| formula | symmetry | functional | ionization potential (IP) [eV] |
|---|---|---|---|
| (101)-oriented BaCdO2 surface | Pnma | r²SCAN | 3.09 |